Computed values

amorphous InGaZnO4 cooled from the melt at 3 K/ps, Ga atom (with a share of the trapped electrons; neighbours O at 1.82, 1.84 and 1.86 Å; nearest metal Ga at 2.37 Å; 1.73 Å from the defect) at an O vacancy (charge 0; the missing O was bonded to 3 Ga; nearest metals Ga at 1.7 Å, Ga at 1.9 Å, Ga at 2.4 Å, Ga at 2.8 Å and Zn at 3.3 Å) by LAK on r²SCAN geometries (remark: such values missed their lab check; a learned potential made the glass) -> ⁷¹Ga QCC (C_Q) 13.4 MHz, EFG asymmetry parameter η 0.68